Crystal	Symmetry	Case	Theory	Result
RbNbSBr4	C2	-	r2SCAN	shear modulus G 5 GPa; elastic modulus 14 GPa
C5Hf4Zr2	C2/m, monoclinic	-	r2SCAN	theoretical density 10.41 g/cm3; decomposition energy (negative if stable) 3 meV atom⁻¹; cohesive energy 7.85 eV atom⁻¹; DOS at the Fermi level 0.22 per eV per atom
FeMg7O16V8	P-1, triclinic	-	HSE06	E_f -2.57 eV atom⁻¹
CuHf5Pb3	P6_3/mcm, hexagonal	(11-20) surface plane	r2SCAN	γ_surf 1.42 J/m^2